Computed values

According to PBEsol, a neutral germanium vacancy defect (Vac_Ge) (9-fold site) in BaPd6Ge4 (P-6m2) (33-atom supercell) has a D(E) averaged from about 0.4 eV below to about 0.4 eV above EF of 0.429 states/eV per atom.
At the r2SCAN level, a neutral aluminum vacancy defect (Vac_Al) (site 1 of 4) in Rh2Ni5Al7 (P2/m) (28-atom supercell) shows a D(E) averaged from about 0.4 eV below to about 0.4 eV above EF of 0.467 states/eV per atom.
According to HISS, ZrCuGa (Pnma) has a D(E) averaged from about 0.4 eV below to about 0.4 eV above EF of 0.486 states/eV per atom.
At the r2SCAN+rVV10 level, Sr6NiPt (P312) (remark: doubtful: the average over energy may be far from the value at the Fermi level itself, and can even change the other way) shows a D(E) averaged from about 0.4 eV below to about 0.4 eV above EF of 0.641 states/eV per atom.